HISS gives a dangling bond on Si bonded to two O and one Ge, near the interface between SiO2 and the underlying Ge(001) (1.1 Å into the amorphous SiO2 from interface 2, total charge +1, reaction: Si-H → bare Si + H in a nearby bond) (remark: one path at one site in one model; a route with other bond changes is lower; more than one step, with one saddle converged; the same calculation in HSE06 missed its lab check) an energy of the transition state relative to the neutral passivated site alone and a hole at the valence-band edge of Ge of 2.56 eV.